First-principles data

TiMoRuCo3 in R3m, rhombohedral / PET-OMat-S (machine-learned potential) (remark: without LO-TO splitting) / highest-frequency Γ mode without LO–TO splitting 363 cm⁻¹
B2SbAs in Cm, monoclinic / HSE / calculated E_g (direct) 1.278 eV
LaBi2 in Cmmm, orthorhombic / vdW-DF2 / N(E) within ~0.2 eV of E_F 0.527 states/eV per atom
TaRuCuPt in Pmmm, orthorhombic / HSE (remark: doubtful: it includes the strain energy of another functional's geometry) / formation energy per atom -0.48 eV per atom
Cu2V2Se3S3 in Pm, monoclinic, +0.75% [001] uniaxial strain / rev-vdW-DF2 / N(E) within ~0.2 eV of E_F 0.608 states/eV per atom / total energy per atom referenced to zero strain 0.298 meV atom⁻¹ / σ (uniaxial, tension positive) 0.643 GPa
CaLiAs in P-6m2, hexagonal / GGA-PBEsol (remark: doubtful: the gap is so narrow that the bands may be inverted) / CBM effective mass 0.59 m_0
CO2 in P42/mnm, started as P41212 / B1WC / calculated bandgap energy 8.32 eV
Ba3ScMn2O9 in P-3m1, trigonal / HSE (remark: not the ground state) / calculated bandgap energy 0.00 eV